## Ca2Zn5Ga3 [No. 72]
r²SCAN results
plasma frequency: 5.41 eV
root mean square (RMS) electron velocity on the Fermi surface: 7.75 ×10⁵ m/s
ρλ: 13.7 ×10⁻¹⁶ Ω m²
minimum plasma frequency: 5.16 eV
Drude plasma energy (maximum over directions): 5.87 eV
resistivity × MFP along the best axis: 12.5 ×10⁻¹⁶ Ω m²